DFT results

Formula	Space group	Theory	Result
AlB2N2P	I-4m2, no. 119	HLE16	calculated electronic band gap 1.86 eV
ditantalum hydride	I41/amd, no. 141	PBEsol	ρ_calc 16.10 g cm⁻³; average nearest-neighbor distance ⟨d_NN⟩ 1.913 Å; a-axis length 6.434 Å; c 7.232 Å; average distance from the Ta site to the atoms in its nearest-neighbour shell 1.913 Å
Ruddlesden–Popper K2SrTa2O7	-	HSE06	calculated minimum direct band gap 4.027 eV
CaMgPtGaO6	R3, no. 146	HSE06	formation energy -1.66 eV atom⁻¹